First-principles data

We ran r2SCAN-D4//ωB97X-D3(BJ) on gaseous SiH2Cl2 (name: dichlorosilane (DCS)) (remark: this method's mean absolute error is over its lab check's limit) and found that its ionization energy without geometry relaxation is 11.05 eV and its electron affinity (adiabatic) is 0.48 eV.